r2SCAN run on Sr2YCu2NbO8 (space group P4/mmm) finished: bulk over shear modulus = 1.92, longitudinal sound speed = 6.61 km/s, transverse sound speed = 3.67 km/s, mean sound speed = 4.08 km/s, Debye temperature = 524 K, minimum lattice thermal conductivity = 1.4 W/(m K)
r2SCAN+rVV10 run on PtRuSb₆ (space group C2/m) finished: states at Fermi level with spin-orbit coupling = 0.003 per eV per atom
r2SCAN+U run on GaCrIrO6 (space group P42nm) finished: formation energy = -1.65 eV per atom
HSE06 run on FeY₇I₁₂ (space group R-3) finished: sizes of the largest moments within atomic spheres (Fe) = 1.64 μB, sizes of the largest moments within atomic spheres (Y) = 0.14 μB
r2SCAN run on SnIrRhLaP (space group P4/nmm) finished: interband ε2 (0.5 eV) = 20, interband ε2 (0.75 eV) = 34, interband ε2 (1 eV) = 23, interband ε2 (1.25 eV) = 21, interband ε2 (1.5 eV) = 21, interband ε2 (2 eV) = 14
r2SCAN+rVV10 run on C13H19ClO3 (space group P21) finished: electrons per atom (filled shells, C 2p) = 2.8, band centre from the valence band top (filled shells, C 2p) = -4.80 eV, electrons per atom (filled shells, H 1s) = 0.7, band centre from the valence band top (filled shells, H 1s) = -5.02 eV, electrons per atom (filled shells, O 2p) = 4.5, band centre from the valence band top (filled shells, O 2p) = -3.98 eV
r2SCAN run on RhLuLa₂O₆ (space group P2₁/c) finished: mean Bader basin volume (La) = 18.1 Å³, mean Bader basin volume (Lu) = 11.1 Å³, mean Bader basin volume (Rh) = 11.8 Å³, mean Bader basin volume (O) = 12.6 Å³
r2SCAN run on Cu6MgOF11 (space group P1) finished: formation energy = -1.88 eV per atom
r2SCAN+rVV10 run on BiLa₆As₅ (space group C2/m) finished: resistivity times mean free path along worst axis = 491 ×10⁻¹⁶ Ω m²
r2SCAN+rVV10 run on RuLi₂Br₆ (space group P-31m) finished: mean Bader basin volume (Li) = 3.6 Å³, mean Bader basin volume (Ru) = 14.0 Å³, mean Bader basin volume (Br) = 33.8 Å³
HSE06 run on Rb3VF6 (space group P-1) finished: calculated least direct gap = 3.72 eV
r2SCAN run on FePdPtAg (space group P4mm) (remark: metallic, and in good metals electrons carry most of the heat) finished: bulk over shear modulus = 3.20, longitudinal sound speed = 4.24 km/s, transverse sound speed = 1.99 km/s, mean sound speed = 2.24 km/s, Debye temperature = 270 K, minimum lattice thermal conductivity = 0.75 W/(m K)